Simulation summary

Mo1 Se7 Te1 W3 in No. 8, substitutional indium impurity at the tungsten site (In(W)) (site 1 of 3), sublattice concentration 1/6
functional: rev-vdW-DF2
remark: doubtful: it includes the strain energy of another functional's geometry
substitution energy: 3.62 eV